Simulation summary

We ran collision-limit rate theory on PW6B95-D3(BJ)//ωB97X-D3(BJ) on the gas-phase protolysis ScBr3 + H2O2 → Sc(OOH)Br2 + HBr (remark: the same calculation in ωB97M-V missed its lab check on rates; no saddle was found, and the real rate may be far lower) and found that its upper bound on log10 k_HPL at 100 °C (k in cm³/molecule/s) is -9.4, its upper bound on log10 k_HPL at 200 °C (k in cm³/molecule/s) is -9.4, its upper bound on log10 k_HPL at 300 °C (k in cm³/molecule/s) is -9.4 and its upper bound on log10 k_HPL at 400 °C (k in cm³/molecule/s) is -9.3.

We ran collision theory for hard spheres 5 Å across on the gas-phase oxidative addition MoCp(CO)(NO) + HBr → MoHCpBr(CO)(NO) (remark: not checked against measurements; no saddle was found, and the real rate may be far lower; may be far slower at low pressure) and found that its upper bound on log10 k_HPL at 100 °C (k in cm³/molecule/s) is -9.5, its upper bound on log10 k_HPL at 200 °C (k in cm³/molecule/s) is -9.5, its upper bound on log10 k_HPL at 300 °C (k in cm³/molecule/s) is -9.4 and its upper bound on log10 k_HPL at 400 °C (k in cm³/molecule/s) is -9.4.